Crystal & Case & Theory & Mean Ru–Al bond distance across the interface between added atoms and substrate [Å] \\
\hline
hcp Ru(0001) with one adsorbed Al atom per cell & 101 Å² surface cell & r²SCAN & 2.46 \\